Calculated properties

monoclinic PrHo₃S₆ (100) [P2₁/m] (S termination above Ho and S, from the bulk band edges) was studied in DFT (r2SCAN) (remark: 4f levels left out), where its electron affinity χ equals 4.14 eV.
trigonal Rb₂PdC₂ (10-10) [P-3m1] (Rb termination above PdC₂, from the bulk band edges) was studied in hybrid DFT (HSE06), where its electron affinity χ equals 0.22 eV.
The (11-1) surface of YOF [P21/c] (ending in F over O, from the bulk band edges) was studied in DFT (r2SCAN), where its electron affinity χ equals 0.95 eV.
tetragonal BaAgSeF (101) [P4/nmm] (Ba termination above AgF, from the bulk band edges) was studied in hybrid DFT (HSE06), where its electron affinity χ equals 1.12 eV.
Experiment gives CsI (Pm-3m) an electron affinity of 0.1 eV. The (100) surface of CsCl-type CsI [Pm-3m] (ending in half a plane of I over Cs, from the bulk band edges) was studied in r2SCAN+rVV10, where its electron affinity χ equals 2.54 eV.
Within r2SCAN+rVV10, trigonal CaZn₂Sb₂ (10-12) [P-3m1] (half a layer of Ca termination above Zn, from the bulk band edges) is found to have an electron affinity χ of 3.21 eV.
Within hybrid DFT (HSE06), orthorhombic CaReO₄Cl·2H₂O (001) [Cmcm] (2 H termination above 2 O, from the bulk band edges) is found to have an electron affinity χ of 3.41 eV.
Within hybrid DFT (HSE06), the (0001) surface of Sr3V2O8 [R-3m] (ending in Sr over 3 O, from the bulk band edges) is found to have an electron affinity χ of 0.09 eV.
The (013) surface of Ag2MgFeF7 [Imma] (ending in 2 F over F, from the bulk band edges) was studied in r2SCAN+U, where its electron affinity χ equals 4.46 eV.
Within hybrid DFT (HSE06), orthorhombic Cd₂GeP₄ (001) [Pnma] (2 P termination above 2 Cd, from the bulk band edges) is found to have an electron affinity χ of 3.85 eV.
The (101) surface of PrZnSbO [P4/nmm] (ending in Pr over ZnO, from the bulk band edges) was studied in DFT (r2SCAN) (remark: 4f levels left out), where its electron affinity χ equals 2.49 eV.
orthorhombic Ba₄GeSiS₈ (010) [Pmc2₁] (Ba termination above 2 S, from the bulk band edges) was studied in r2SCAN+rVV10, where its electron affinity χ equals 1.89 eV.